DFT results

Formula  Space group  Case  Functional  Remark  Result
Ag3Al4InLa2  P-4m2, tetragonal  neutral Ag antisite on the La site (AgLa), calculated in a cell of 30 atoms  r²SCAN  -  avg. 1NN radial relaxation around the defect (+ outward, − inward) 0.006 angstrom; largest host-atom relaxation distance 0.072 angstrom
Ag4Ca2Ga3Zn  P-4m2, tetragonal  neutral Ag vacancy (VAg) (site 3 of 3), calculated in a cell of 30 atoms  r²SCAN  -  avg. 1NN radial relaxation around the defect (+ outward, − inward) -0.288 angstrom; largest host-atom relaxation distance 0.363 angstrom
RuTa15  Pm-3m, cubic  neutral Ta vacancy (VTa) (site 4 of 4), calculated in a cell of 32 atoms  r²SCAN  doubtful: the result may have an error that comes from the set-up or the analysis  avg. 1NN radial relaxation around the defect (+ outward, − inward) -0.044 angstrom
Nb3W5  Im-3m, cubic  neutral W antisite on the Nb site (WNb), calculated in a cell of 32 atoms  r²SCAN  -  avg. 1NN radial relaxation around the defect (+ outward, − inward) -0.019 angstrom; largest host-atom relaxation distance 0.019 angstrom
Ga3As2Sb  P-4m2  neutral As vacancy (site 3 of 3), 24-atom cell  r²SCAN  -  avg. 1NN radial relaxation around the defect (+ outward, − inward) -0.149 angstrom; largest host-atom relaxation distance 0.991 angstrom
Y2ScNiCu2Al3  Amm2  neutral Cu vacancy, 36-atom cell  r²SCAN  -  avg. 1NN radial relaxation around the defect (+ outward, − inward) 0.013 angstrom; largest host-atom relaxation distance 0.160 angstrom
AsIn4P2Sb  Pm, monoclinic  neutral Sb antisite on the In site (SbIn) (site 7 of 8), calculated in a cell of 32 atoms  r²SCAN  -  avg. 1NN radial relaxation around the defect (+ outward, − inward) 0.107 angstrom; largest host-atom relaxation distance 0.117 angstrom
Cd3ZnSeTe3  Pm  neutral Se-on-Te antisite (next to 3 Cd and 1 Zn), 32-atom cell  PBEsol  -  avg. 1NN radial relaxation around the defect (+ outward, − inward) -0.135 angstrom; largest host-atom relaxation distance 0.140 angstrom